Calculated properties

Formula & Space group & Method & Remark & Result \\
\hline
orthorhombic PrFeO3 & - & a study of an altermagnet's splitting in HSE06 (with r²SCAN+U's k-mesh correction) & from a coarse k-mesh & average altermagnetic splitting ⟨ΔE⟩ from HSE06 0.011 eV \\
YMgCu4 & F-43m & DFT-r2SCAN & - & elastic shear modulus 50 GPa; E 128 GPa \\